r2SCAN run on (110) orthorhombic NiCo4Ru surface (Amm2), 6.4 Å thick finished: net spin moment = 1.68 μB per atom
HSE06 run on NiTa2O6 (P42/mnm), Bi substituting for Ta, 1 in 8 finished: computed largest energy gap near the Fermi level = 2.781 eV, computed occupied-unoccupied gap = 2.781 eV, net magnetic moment of the simulation cell (spin only) = 8 μ_B, highest spin magnetic moment among all atomic sites = 1.755 μ_B
r2SCAN+rVV10 run on CrB-type YGe (Cmcm), (100) surface, 6.4 Å film finished: density of electronic states g(E) within roughly 0.2 eV on either side of the Fermi level = 1.058 states/eV per atom
PBEsol run on monoclinic Bi2Te2O7 (C2/m) (remark: doubtful) finished: mh* (harmonic average over directions) = 1.991 m₀
HSE06 run on (010) monoclinic WLuO4 surface (P2/c), 16.4 Å thick finished: E_vac − EF = 3.51 eV
LAK run on monoclinic KH3O2 (P21/c), neutral point defect V(H) (site 1 of 3), calculated in a cell of 24 atoms finished: net magnetic moment of the simulation cell (spin only) = 1 μ_B, highest spin magnetic moment among all atomic sites = 0.515 μ_B
PBEsol run on antiperovskite SnCo3C, point defect B(C), 1-in-7 replacement (remark: doubtful) finished: net magnetic moment of the simulation cell (spin only) = 6.893 μ_B
SCAN+rVV10 run on Mg2Sc3Pd3 (P63/mcm), Lu substituting for Sc, 1 in 12 (remark: doubtful: it includes the strain energy of another functional's geometry) finished: substitution energy E_sub = -0.04 eV
optPBE-vdW run on monoclinic AlCuAg (P21/m) finished: density of electronic states g(E) within roughly 0.2 eV on either side of the Fermi level = 0.268 states/eV per atom
r2SCAN run on CdGa2SiO6 (P-3m1), neutral O vacancy (next to 3 Si), 40-atom cell, from the pure elements finished: energy of formation = 6.24 eV
HSE06 run on Al6Ge5 (R-3c), Si substituting for Ge (6-fold site), 1 in 30 finished: computed largest energy gap near the Fermi level = 0.941 eV, computed occupied-unoccupied gap = 0.941 eV
HSE06@PBE run on (100) matlockite-type yttrium oxychloride surface, 7.7 Å thick finished: valence band maximum below the vacuum level = 7.69 eV
r2SCAN run on tetragonal Ru2NbZr (P4/mmm), point defect Mo(Zr), 1-in-8 replacement finished: lattice parameter along the a axis = 3.135 angstrom, length of lattice vector c = 6.714 angstrom, ⟨d⟩ from the doped site to its 8 NNs = 2.886 angstrom, per-atom volume change ΔV/V0 = 0.033 %
r2SCAN run on (010) orthorhombic AuPtCa2 surface (Amm2), 7.8 Å thick finished: mean nearest-neighbor separation = 2.823 angstrom, distance between the top and bottom atomic planes of the slab = 5.880 angstrom, minimum distance between any two atoms = 2.758 angstrom
HSE06 run on (101) tetragonal ScYAs surface (P4/nmm), 3.6 Å thick finished: density of electronic states g(E) within roughly 0.2 eV on either side of the Fermi level = 0.933 states/eV per atom
HSE06 run on (100) tetragonal GaCd2AgO4 surface (I-42m), 10.2 Å thick finished: computed lowest direct bandgap = 1.588 eV
r2SCAN run on hexagonal CaCsAt3 (P63/mmc), point defect K(Cs), 1-in-6 replacement finished: lattice parameter along the a axis = 8.694 angstrom, length of lattice vector c = 7.705 angstrom, per-atom volume change ΔV/V0 = -0.462 %
r2SCAN run on La2Pt3PdSn2 (P3m1), (11-20) surface, 9.2 Å film finished: mean nearest-neighbor separation = 2.775 angstrom, distance between the top and bottom atomic planes of the slab = 7.013 angstrom, minimum distance between any two atoms = 2.649 angstrom
LDA run on tetragonal Ti5Se4 (I4/m), point defect Ce(Ti) (12-fold site), 1-in-15 replacement finished: density of electronic states g(E) within roughly 0.4 eV on either side of the Fermi level = 0.762 states/eV per atom
PBEsol run on Mo3Pd2N (P4132), S substituting for N, 1 in 4 finished: density of electronic states g(E) within roughly 0.4 eV on either side of the Fermi level = 0.571 states/eV per atom
PBEsol run on monoclinic ordered La3AsSe0.5S1.5 (C2/m), neutral point defect S(i), supercell size: 36 atoms, reference: pure elements finished: energy of formation = 0.02 eV
SevenNet-l3i5 (machine-learned potential) run on (100) tetragonal Ga2Zr2Hf surface (P4/mbm), 10.8 Å thick finished: surface energy per unit area = 1.59 J/m²
r2SCAN run on ZnZrSc2, (110) thin film, roughly 9 angstroms thick, using the ordered phase's crystallographic axes finished: density of electronic states g(E) within roughly 0.2 eV on either side of the Fermi level = 0.774 states/eV per atom
HSEsol run on (11-20) rhombohedral AgKF6 surface (R-3m), 3.8 Å thick finished: valence band maximum below the vacuum level = 11.24 eV
r2SCAN run on trigonal Ta2Hf3S3Se7 (P3m1) finished: density of electronic states g(E) within roughly 0.4 eV on either side of the Fermi level = 0.310 states/eV per atom
HSE06 run on orthorhombic Au2SrSiSe4 (I222) finished: computed lowest direct bandgap = 2.312 eV
mBEEF run on (11-20) rhombohedral Ge2Te3 surface (R-3m), 10.1 Å thick (remark: doubtful: it includes the strain energy of another functional's geometry) finished: surface energy per unit area = 0.23 J/m²
PBEsol run on orthorhombic Ag2AuPt (Pmm2), point defect Cu(Ag) (next to 6 Ag, 4 Au and 2 Pt), 1-in-16 replacement finished: density of electronic states g(E) within roughly 0.4 eV on either side of the Fermi level = 0.385 states/eV per atom
r2SCAN+SOC run on TaZr2Se6, 2D form finished: E_vac − EF = 5.08 eV
PBEsol run on hexagonal Hg2Ca (P6/mmm), neutral point defect V(Hg), calculated in a cell of 36 atoms finished: density of electronic states g(E) within roughly 0.4 eV on either side of the Fermi level = 0.521 states/eV per atom
PBEsol run on Cu3Ga3Se2Te4 (C2), Ni substituting for Cu (site 3 of 3), 16.7% Ni (remark: doubtful: the moment doesn't fit the electron count, so bands are partly filled on this k-mesh) finished: net magnetic moment of the simulation cell (spin only) = 0.611 μ_B, highest spin magnetic moment among all atomic sites = 0.335 μ_B
LDA run on (11-20) hexagonal CuNiMo surface (P-6m2), 6.1 Å thick (remark: doubtful: it includes the strain energy of another functional's geometry) finished: surface energy per unit area = 3.04 J/m²